Calculated properties

[r2SCAN] Heusler Ir2MnAl: plasma frequency = 4.56 eV, rms Fermi velocity = 4.91 ×10⁵ m/s, resistivity times mean free path = 12.6 ×10⁻¹⁶ Ω m²
[r2SCAN] Mg2Rh9Zn (P4/mmm): plasma frequency = 5.04 eV, rms Fermi velocity = 3.46 ×10⁵ m/s, resistivity times mean free path = 7.75 ×10⁻¹⁶ Ω m², lowest plasma frequency = 4.77 eV, highest plasma frequency = 5.17 eV, resistivity times mean free path along best axis = 7.50 ×10⁻¹⁶ Ω m²
[r2SCAN] ZrNi4Ga (F-43m): plasma frequency = 3.18 eV, rms Fermi velocity = 2.44 ×10⁵ m/s, resistivity times mean free path = 13.4 ×10⁻¹⁶ Ω m²
[r2SCAN] Y2Ni4RhSi3 (P-4m2): plasma frequency = 4.29 eV, rms Fermi velocity = 3.73 ×10⁵ m/s, resistivity times mean free path = 10.5 ×10⁻¹⁶ Ω m², lowest plasma frequency = 2.65 eV, highest plasma frequency = 4.91 eV, resistivity times mean free path along best axis = 8.29 ×10⁻¹⁶ Ω m²
[r2SCAN] K2Tl2IrO6 (C2/m): plasma frequency = 1.33 eV, rms Fermi velocity = 1.98 ×10⁵ m/s, resistivity times mean free path = 68.0 ×10⁻¹⁶ Ω m², lowest plasma frequency = 0.20 eV, highest plasma frequency = 1.72 eV, resistivity times mean free path along best axis = 39.1 ×10⁻¹⁶ Ω m²
[r2SCAN] Cr2MnC2 (Cmcm): plasma frequency = 2.74 eV, rms Fermi velocity = 2.11 ×10⁵ m/s, resistivity times mean free path = 15.4 ×10⁻¹⁶ Ω m², lowest plasma frequency = 1.91 eV, highest plasma frequency = 3.09 eV, resistivity times mean free path along best axis = 11.9 ×10⁻¹⁶ Ω m²
[r2SCAN] Y6RhPd2 (P21/c): plasma frequency = 1.72 eV, rms Fermi velocity = 2.00 ×10⁵ m/s, resistivity times mean free path = 35.2 ×10⁻¹⁶ Ω m², lowest plasma frequency = 1.45 eV, highest plasma frequency = 1.88 eV, resistivity times mean free path along best axis = 31.0 ×10⁻¹⁶ Ω m²
[r2SCAN] Mg3Ag4Ga (Immm): plasma frequency = 7.22 eV, rms Fermi velocity = 11.6 ×10⁵ m/s, resistivity times mean free path = 11.4 ×10⁻¹⁶ Ω m², lowest plasma frequency = 6.95 eV, highest plasma frequency = 7.48 eV, resistivity times mean free path along best axis = 10.6 ×10⁻¹⁶ Ω m²
[r2SCAN] CaAu5 (F-43m): plasma frequency = 4.62 eV, rms Fermi velocity = 8.15 ×10⁵ m/s, resistivity times mean free path = 19.8 ×10⁻¹⁶ Ω m²
[r2SCAN] LaAg3Si2 (C2/m): plasma frequency = 3.54 eV, rms Fermi velocity = 5.96 ×10⁵ m/s, resistivity times mean free path = 24.5 ×10⁻¹⁶ Ω m², lowest plasma frequency = 2.60 eV, highest plasma frequency = 4.28 eV, resistivity times mean free path along best axis = 17.4 ×10⁻¹⁶ Ω m²
[r2SCAN] Ba3Cu2Ge4 (C2/m): plasma frequency = 2.70 eV, rms Fermi velocity = 3.21 ×10⁵ m/s, resistivity times mean free path = 26.9 ×10⁻¹⁶ Ω m², lowest plasma frequency = 1.56 eV, highest plasma frequency = 3.22 eV, resistivity times mean free path along best axis = 20.5 ×10⁻¹⁶ Ω m²
[r2SCAN] MgFeW2N4 (P21/m): plasma frequency = 1.32 eV, rms Fermi velocity = 2.87 ×10⁵ m/s, resistivity times mean free path = 85.9 ×10⁻¹⁶ Ω m², lowest plasma frequency = 0.50 eV, highest plasma frequency = 1.70 eV, resistivity times mean free path along best axis = 51.5 ×10⁻¹⁶ Ω m²